AlCo [Pm$\bar{3}$m, #221], freestanding NW (wire axis ∥ [111], D = 1.47 nm), 74 atoms per repeat, as Al37Co37, 300 K, current along the wire by PBEsol (remark: not checked against measurements; functionals differ widely on its moments; the k-mesh may miscount a channel) → Sharvin conductance 8.53 G₀, ballistic conductance per unit cross-sectional area 0.388 ×10¹⁵ S/m², ballistic conductance per area normalized to the bulk value 0.884, conductivity ratio σ/σ$_{bulk}$ assuming equal, constant relaxation times 0.377, majority-spin fraction of the ballistic conductance 36 %
Ru2Al3 [I4/mmm], free-standing 0.47 nm diameter [100] nanowire, 4 atoms per repeat, as Al2Ru2, 300 K, current along the wire by RPBE on rescaled r2SCAN geometries (remark: not checked against measurements; functionals differ widely on its moments) → Sharvin conductance 3.46 G₀, ballistic conductance per unit cross-sectional area 1.49 ×10¹⁵ S/m², ballistic conductance per area normalized to the bulk value 3.12, conductivity ratio σ/σ$_{bulk}$ assuming equal, constant relaxation times 2.94, majority-spin fraction of the ballistic conductance 43 %
OsSi [Pm$\bar{3}$m, #221], freestanding NW (wire axis ∥ [110], D = 0.48 nm), 6 atoms per repeat, as Os3Si3, 300 K, current along the wire by PBEsol on rescaled r2SCAN geometries (remark: not checked against measurements; partly reconstructed from the ideal cut) → ballistic Landauer conductance at μ − E$_F$ = -0.2 eV 1.26 G₀, ballistic Landauer conductance at μ − E$_F$ = -0.1 eV 2.04 G₀, ballistic Landauer conductance at μ − E$_F$ = +0.1 eV 1.29 G₀, ballistic Landauer conductance at μ − E$_F$ = +0.2 eV 2.84 G₀
PdSi [Pnma], free-standing 0.73 nm diameter [100] nanowire, 16 atoms per repeat, as Pd8Si8, 300 K, current along the wire by PBEsol + non-self-consistent spin-orbit coupling on rescaled r2SCAN geometries (remark: not checked against measurements; partly reconstructed from the ideal cut) → Sharvin conductance 3.59 G₀, ballistic conductance per unit cross-sectional area 0.664 ×10¹⁵ S/m², ballistic conductance per area normalized to the bulk value 1.11, conductivity ratio σ/σ$_{bulk}$ assuming equal, constant relaxation times 0.515